## moissanite-6H (carborundum), (11-20)-oriented surface, against: water
band alignment (HSE06, as a correction to r2SCAN+rVV10) results
band-edge margin for hydrogen production at pH 7 with the HSE06 hybrid functional: 0.42 eV
OER driving force of photogenerated holes at pH 7 from HSE06: 1.27 eV
minimum HSE06 band-edge margin of the lowest-energy surface for straddling the water redox potentials at neutral pH: 0.42 eV

## foordite tin niobate (100), against: water
band alignment (HSE06, as a correction to r2SCAN+rVV10) results
band-edge margin for hydrogen production at pH 7 with the HSE06 hybrid functional: 1.00 eV
OER driving force of photogenerated holes at pH 7 from HSE06: 0.22 eV
minimum HSE06 band-edge margin of the lowest-energy surface for straddling the water redox potentials at neutral pH: 0.22 eV

## BaSrZnTeO6 (101) (P4/nmm)
band alignment (HSE06, as a correction to r2SCAN+rVV10) results
remark: about 1.6 eV less on a face of like energy
band-edge margin for hydrogen production at pH 7 with the HSE06 hybrid functional: 1.10 eV

## LiCd5InS7 (001) (Pm), against: water
band alignment (HSE06, as a correction to r2SCAN+rVV10) results
remark: from the mean of two unlike faces
band-edge margin for hydrogen production at pH 7 with the HSE06 hybrid functional: -1.01 eV
OER driving force of photogenerated holes at pH 7 from HSE06: 1.99 eV
HSE06 minimum band-edge margin for overall water splitting at neutral pH: -1.01 eV

## rhombohedral C60 polymer (C) (R-3m), (10-14) surface
band alignment (HSE06, as a correction to r2SCAN+rVV10) results
band-edge margin for hydrogen production at pH 7 with the HSE06 hybrid functional: -0.12 eV
OER driving force of photogenerated holes at pH 7 from HSE06: 0.27 eV
minimum HSE06 band-edge margin of the lowest-energy surface for straddling the water redox potentials at neutral pH: -0.12 eV

## diamond cubic elemental silicon (100)
band alignment (HSE06, as a correction to r2SCAN+rVV10) results
band-edge margin for hydrogen production at pH 7 with the HSE06 hybrid functional: -0.22 eV
OER driving force of photogenerated holes at pH 7 from HSE06: 0.12 eV
minimum HSE06 band-edge margin of the lowest-energy surface for straddling the water redox potentials at neutral pH: -0.22 eV

## Zn2AsI (010) (Pna2_1), against: water
band alignment (HSE06, as a correction to r2SCAN+rVV10) results
band-edge margin for hydrogen production at pH 7 with the HSE06 hybrid functional: 0.59 eV
OER driving force of photogenerated holes at pH 7 from HSE06: 0.50 eV
HSE06 minimum band-edge margin for overall water splitting at neutral pH: 0.50 eV

## GeSi17C18 (010) (Pm), against: water
band alignment (HSE06, as a correction to r2SCAN+rVV10) results
band-edge margin for hydrogen production at pH 7 with the HSE06 hybrid functional: 0.81 eV
OER driving force of photogenerated holes at pH 7 from HSE06: 0.99 eV
minimum HSE06 band-edge margin of the lowest-energy surface for straddling the water redox potentials at neutral pH: 0.81 eV